Calculated properties

Within r²SCAN+rVV10, a T-phase (P42/nmc) HfO2 (110) film with 6 layers of metal ions and vacuum on both sides (indexed using lattice constants 3.6 × 3.6 × 5.2 Å, O-to-N exchange, 1 × (3 O out, 2 N in) per face per lateral cell of 26 Å²) (remark: not checked against measurements; it may have no barrier to the lower form; only metastable) is found to have a surface stress σs parallel to the 5.04 Å side of the cell (+ tensile, − compressive) of -0.55 N/m, a surface stress perpendicular to the 5.04 Å cell edge (tensile positive) of 2.88 N/m and a magnitude of the surface shear stress along the 5.04 Å cell edge of 0.04 N/m.